Simulation summary

[LDA] BeO (P42/mnm) (remark: without LO-TO splitting): maximum zone-center phonon frequency (no LO-TO splitting) = 992 cm⁻¹ [measured: BeO (bromellite, P63mc): highest zone-centre phonon 1097 cm⁻¹ (Raman)]
[PET-MAD-S 1.6 (machine-learned potential)] BaGa2SiN4 (I-42m) (remark: without LO-TO splitting): maximum zone-center phonon frequency (no LO-TO splitting) = 806 cm⁻¹
[PBEsol] CoMn (#221), +3.6% biaxial strain in the (110) plane (remark: without LO-TO splitting): maximum zone-center phonon frequency (no LO-TO splitting) = 272 cm⁻¹
[PBEsol] perovskite LaO3Sc, +1.6% biaxial strain in the (001) plane (remark: without LO-TO splitting): maximum zone-center phonon frequency (no LO-TO splitting) = 640 cm⁻¹